Calculated properties

[rev-vdW-DF2] α-cristobalite SiO2(101) with 4.9 single silanols per nm², band of the Si-O stretch of OH bonded to Si (mixed with the bend of OH bonded to Si; motion of the slab's own bonds; the higher in wavenumber of 2 such; 3 modes per cell) at the reacting site after the step O-H* + HfCp2Me2 → O-Hf(C5H5)2Me* + CH4, 1.6 nm² cell (remark: the product may have lower forms): average interatomic distance in the bonds that stretch = 1.637 angstrom